Ru(0001), with a quarter layer of O in hcp hollows (2×2), surface Ru atom (bonded to 9 Ru, and to I of the adsorbate; 1.2 Å below the adsorbate-free surface's top heavy atom; one of 3 alike) beside reacted SiH2I2 (split into HISi (on O and Ru), H (on Ru) and I (on Ru)), coverage 0.99 per nm² / r2SCAN on r2SCAN+rVV10 geometries (remark: other products may be lower) / ground-state QTAIM charge of Ru 0.03 e / Bader atomic charge q(Ru) in the core-hole final state, hole charge counted -0.25 e / range of initial-state Ru 3d5/2 core-level shifts among like atoms (max − min) 0.15 eV
clean RuAl(110), surface Ru atom (bonded to H, 6 Al and 4 Ru; level with the adsorbate-free surface's top heavy atom; one of 2 alike) beside reacted HI (split into I (on Ru) and H (on Ru)), adsorption density 1.00 nm⁻² / r2SCAN on r2SCAN+rVV10 geometries (remark: other products may be lower) / ground-state QTAIM charge of Ru -1.60 e / Bader atomic charge q(Ru) in the core-hole final state, hole charge counted -1.47 e
copper (Cu) (space group Fm-3m, No. 225), Ru substituting for Cu at the unstable stacking fault for 1/6[11-2] slip on (111) / DFT (r2SCAN) / net atomic charge of Ru from Bader analysis, site nearest the fault plane -0.24 e / nearest-neighbor distance of Ru on the site nearest the fault plane 2.506 Å / net atomic charge of Ru from Bader analysis, far from the fault -0.24 e / shortest interatomic distance to Ru at a site far from the fault 2.556 Å / ΔV_rel at a site remote from the fault plane 3.0 Å3
additional ruthenium atom in the amorphous Y2Si2O7 matrix, total charge 0, sample mean over the set of cells / DFT (r2SCAN) (remark: a learned potential made the glass; a saddle is unconfirmed) / Bader atomic charge of Ru at the TS of the hop 0.06 e / N↑ − N↓ at the saddle point of migration 0 Bohr magnetons / nearest-neighbor distance of Ru at the transition state of migration 2.04 Å / saddle-point strain energy of the amorphous network during migration 1.96 eV